Computed values

Q: What does r²SCAN give for tetragonal TiRu₅Al₄ (P4/mmm, tetragonal)?
A: The ΔH_f is -0.75 eV atom⁻¹.

Task: estimate the r²SCAN result for hexagonal Hf₂ZnN (P6₃/mmc, hexagonal).
Answer: atomic volume 15.5 Å^3/atom

Task: estimate the r²SCAN result for rhombohedral LaNiCuZn (R3m, rhombohedral).
Answer: density of electronic states at ε_F 0.75 per eV per atom

Q: What does r²SCAN give for monoclinic Ag₂Au₆Sn (C2/m, monoclinic)?
A: The mean Bader charge on silver atoms is 0.23 e, the mean Bader charge on gold atoms is -0.20 e and the mean Bader charge on tin atoms is 0.74 e.

Q: What does r²SCAN give for tetragonal Ce₄PaP₅ (I4/m, tetragonal)?
A: The atomic volume is 25.1 Å^3/atom.

Q: What does r²SCAN give for monoclinic Sr₅PbO₆ (C2/m, monoclinic)?
A: The Sr–O nearest-neighbor distance is 2.53 Å and the Pb–O nearest-neighbor distance is 2.63 Å.

Q: What does r2SCAN+rVV10 give for trigonal CrTeS (P3m1, trigonal)?
A: The J_s is 0.45 T and the spin polarisation at the Fermi level is 43 %.

Q: What does r²SCAN give for trigonal BaNpTcO₆ (P312, trigonal)?
A: The in-plane (ab) hole effective mass is 2.6 m₀.

Task: estimate the r2SCAN+rVV10 result for NaY2PaS6 (R3).
Answer: in-plane (ab) hole effective mass 4.3 m₀ and m_h* along c 6.1 m₀

Task: estimate the r²SCAN result for rhombohedral MgZr₂C (R3̄m, rhombohedral).
Answer: Zr-4d N(E_F) per eV per Zr atom 0.49 and C-2p N(E_F) per eV per C atom 0.079

Task: estimate the HSE06 result for Fr2TcF7 (C2/c).
Answer: calculated band gap 3.87 eV

Task: estimate the r²SCAN result for orthorhombic LaCo₆Ga₆ (Immm, orthorhombic).
Answer: average QTAIM atomic volume of La 19.4 Å^3, average QTAIM atomic volume of Co 13.0 Å^3 and average QTAIM atomic volume of Ga 15.0 Å^3

Task: estimate the r²SCAN result for tetragonal Lu₃NiRh₂ (P4/mmm, tetragonal).
Answer: mean Bader charge on lutetium atoms 1.50 e, mean Bader charge on nickel atoms -1.36 e and mean Bader charge on rhodium atoms -1.57 e

Task: estimate the r2SCAN+U result for monoclinic LuMnF₅ (C2/c, monoclinic).
Answer: distance to the convex hull 108 meV/atom and ρ_calc 4.95 g cm⁻³

Q: What does r2SCAN+rVV10 give for Tl2PuI2Br4 (Immm)?
A: The ΔH_f is -1.19 eV atom⁻¹.

Q: What does r²SCAN give for Li6OCl4 (R-3c)?
A: The O 2p electron count per atom (filled states) is 5.6, the occupied O 2p band center relative to the valence band maximum is -0.78 eV, the Cl 3p electron count per atom (filled states) is 5.7 and the occupied Cl 3p band center relative to the valence band maximum is -2.82 eV.